1. Sr2InTaO6 (space group Fm-3m): DFT-r2SCAN density 6.90 g/cc, energy above the lowest-energy combination of other phases 38 meV/atom, cohesion energy 6.04 eV per atom